Calculated properties

According to HSE06@PBE, zinc telluride in P6₃mc has a calculated widest band gap in the vicinity of the Fermi level of 2.218 eV and a calculated energy of the lowest unoccupied state relative to the highest occupied state of 2.218 eV. As measured, ZnTe (cubic, F-43m) has a band gap of 2.2 eV (298 K).

At the LDA level, a Lu-on-Ca substitution in cesium calcium hydride in R3̄m (at a (111) biaxial strain of -1% (ordered structure's axes), site fraction 1/7) shows a calculated widest band gap in the vicinity of the Fermi level of 2.454 eV and a calculated energy of the lowest unoccupied state relative to the highest occupied state of 0.000 eV.

At the HSE06 level, a neutral Pt vacancy (next to 2 S and 4 Se) in a sheet of Pt₃SSe₅ (27 atoms per supercell) shows a calculated widest band gap in the vicinity of the Fermi level of 0.519 eV and a calculated energy of the lowest unoccupied state relative to the highest occupied state of 0.519 eV.

According to PBE, a neutral N vacancy (site 8 of 8) in SnGe₃Si₂N₈ in Pm (28 atoms per supercell) has a calculated widest band gap in the vicinity of the Fermi level of 0.747 eV and a calculated energy of the lowest unoccupied state relative to the highest occupied state of 0.000 eV.

According to HSE06, AlGaInP₃ in P3m1 has a calculated widest band gap in the vicinity of the Fermi level of 2.035 eV and a calculated energy of the lowest unoccupied state relative to the highest occupied state of 2.035 eV.

At the HSE06@PBE level, a neutral O vacancy (next to 1 Ge and 2 Sn) in Sn₂GeSiO₈ in Cmmm (24 atoms per supercell) shows a calculated widest band gap in the vicinity of the Fermi level of 2.500 eV and a calculated energy of the lowest unoccupied state relative to the highest occupied state of 2.500 eV.

At the HSE06@PBE level, a neutral native Mo interstitial in potassium aluminum molybdate in P3̄m1 (36 atoms per supercell) shows a calculated widest band gap in the vicinity of the Fermi level of 2.553 eV, a calculated energy of the lowest unoccupied state relative to the highest occupied state of 1.269 eV, a net spin magnetization integrated over the cell of 2 μ_B and a maximum site-projected spin moment of 1.664 μ_B.

According to revPBE+D3(BJ), Ge substituting for Al (site 1 of 2) in ZnAl2S4 in I-4 (25% Ge) has a calculated widest band gap in the vicinity of the Fermi level of 1.514 eV and a calculated energy of the lowest unoccupied state relative to the highest occupied state of 0.000 eV. When undoped ZnAl2S4 (layered hexagonal) is measured, the band gap is 4.36 eV.